Simulation summary

We ran PBEsol on Be6TeSe5 in No. 8 and found that its reciprocal of the direction-averaged inverse hole effective mass is 0.333 m_0.
We ran LDA on W2S3Te in No. 31 and found that its reciprocal of the direction-averaged inverse hole effective mass is 0.808 m_0.
When CsH2AsO4 in No. 11 is calculated with r2SCAN (remark: doubtful), the reciprocal of the direction-averaged inverse hole effective mass is 5.565 m_0.
When a sheet of Sn2SSe in Amm2 (3 layers) is calculated with rev-vdW-DF2 (remark: doubtful), the reciprocal of the direction-averaged inverse hole effective mass is 0.140 m_0.
When NaBiSeS in No. 109 is calculated with WC (remark: doubtful: the k-points may have missed a band edge, or a crossing of bands), the reciprocal of the direction-averaged inverse hole effective mass is 0.150 m_0.
We ran r2SCAN on Bi4Sb2STe8 in No. 12 and found that its reciprocal of the direction-averaged inverse hole effective mass is 0.162 m_0.
When tetragonal SrSnO3 in No. 140 is calculated with PW91 (remark: doubtful), the reciprocal of the direction-averaged inverse hole effective mass is 2.026 m_0.
We ran LDA on lithium aluminum oxide (LiAlO2) in No. 92 and found that its reciprocal of the direction-averaged inverse hole effective mass is 2.500 m_0.
When cubic perovskite KZnF3 in No. 221 is calculated with SCAN (remark: doubtful), the reciprocal of the direction-averaged inverse hole effective mass is 1.108 m_0.
We ran PBE on a sheet of BiPTa2O4S4 in Cm (2 layers) and found that its reciprocal of the direction-averaged inverse hole effective mass is 3.220 m_0.
We ran PBE+D3(BJ) on KLaSi2O6 in No. 31 and found that its reciprocal of the direction-averaged inverse hole effective mass is 4.332 m_0.
We ran PBE on YGaScInN4 in No. 25 (remark: doubtful) and found that its reciprocal of the direction-averaged inverse hole effective mass is 0.576 m_0.
We ran PBE on hafnium zirconium oxide (HfZr3O8) in No. 121 (remark: doubtful) and found that its reciprocal of the direction-averaged inverse hole effective mass is 1.630 m_0.
When TiSiN2O in No. 9 is calculated with PBEsol, the reciprocal of the direction-averaged inverse hole effective mass is 1.911 m_0.
We ran LDA on sodium sulfide (Na2S3) in No. 36 (remark: doubtful) and found that its reciprocal of the direction-averaged inverse hole effective mass is 1.132 m_0.
We ran PBE+D3(BJ) on HfTiN2BrCl in No. 6 (remark: doubtful) and found that its reciprocal of the direction-averaged inverse hole effective mass is 0.452 m_0.
When tantalum molybdenum tungsten oxide (Ta2MoWO11) in No. 160 is calculated with PBE+D3(BJ) (remark: doubtful), the reciprocal of the direction-averaged inverse hole effective mass is 2.420 m_0.
We ran LDA on PbGeO4 in No. 31 (remark: doubtful: the gap is so narrow that the bands may be inverted) and found that its reciprocal of the direction-averaged inverse hole effective mass is 1.744 m_0.
We ran r2SCAN on Na4SiGeO6 in No. 8 and found that its reciprocal of the direction-averaged inverse hole effective mass is 3.977 m_0.
We ran PBE on indium gallium aluminum arsenide (InGaAlAs3) in No. 44 and found that its reciprocal of the direction-averaged inverse hole effective mass is 0.099 m_0.
We ran PBEsol on Li4TaNb3O12 in R3 and found that its reciprocal of the direction-averaged inverse hole effective mass is 2.157 m_0 and its ΔE_mix vs. R3c LiNbO3 and R3c LiTaO3 is 1.275 meV per atom.
When aluminum indium gallium oxide (Al2InGaO6) in No. 146 is calculated with PBEsol (remark: doubtful), the reciprocal of the direction-averaged inverse hole effective mass is 1.674 m_0.
We ran PBE+D3 on Zn2SeTe in No. 156 and found that its reciprocal of the direction-averaged inverse hole effective mass is 0.227 m_0.
We ran r2SCAN on scandium aluminum oxide (ScAlO3) in No. 161 and found that its reciprocal of the direction-averaged inverse hole effective mass is 1.128 m_0.
When BiSbSe2Te in R3m is calculated with PBEsol, the reciprocal of the direction-averaged inverse hole effective mass is 0.267 m_0.
When β-quartz GeO2 is calculated with PBE (remark: doubtful), the reciprocal of the direction-averaged inverse hole effective mass is 3.519 m_0.
We ran r²SCAN+D3(BJ) on a 2D sheet of WSeTe in No. 164 (3 layers) and found that its reciprocal of the direction-averaged inverse hole effective mass is 0.741 m_0.
We ran r²SCAN+D3(BJ) on a 2D sheet of hafnium zirconium tin sulfide (HfZr2SnS8) in No. 8 (1 layer) and found that its reciprocal of the direction-averaged inverse hole effective mass is 0.411 m_0.
We ran PBE on AlHfZrNbO8 in I-4 (remark: doubtful) and found that its reciprocal of the direction-averaged inverse hole effective mass is 2.146 m_0.
We ran LDA on ZnCd5W2N8 in P1 and found that its reciprocal of the direction-averaged inverse hole effective mass is 1.286 m_0.
When SbCrO3 in R32 is calculated with PBE (remark: doubtful: the gap is so narrow that the bands may be inverted), the reciprocal of the direction-averaged inverse hole effective mass is 0.538 m_0.
When In2GaAl2P2As3 in No. 6 is calculated with r2SCAN, the reciprocal of the direction-averaged inverse hole effective mass is 0.230 m_0.